First-principles data

* ZrBrCl2 (Cmcm): r²SCAN, for the best-conducting or the mean polarisation photon energy at which transitions between bands give an ε2 of 1 for the best-conducting or the mean polarisation 0.40 eV, energy of the lowest plasmon for the best-conducting or the mean polarisation 2.18 eV
* 3R-TaS2 (R3m): r²SCAN, for the best-conducting or the mean polarisation photon energy at which transitions between bands give an ε2 of 1 for the best-conducting or the mean polarisation 1.95 eV, energy of the lowest plasmon for the best-conducting or the mean polarisation 1.16 eV
* RbScBrCl₂ (No. 63): r²SCAN+rVV10, for the best-conducting or the mean polarisation photon energy at which transitions between bands give an ε2 of 1 for the best-conducting or the mean polarisation 0.39 eV, energy of the lowest plasmon for the best-conducting or the mean polarisation 1.95 eV
* BaAlGe (P-6m2): r²SCAN, for the best-conducting or the mean polarisation photon energy at which transitions between bands give an ε2 of 1 for the best-conducting or the mean polarisation 0.72 eV, energy of the lowest plasmon for the best-conducting or the mean polarisation 11.24 eV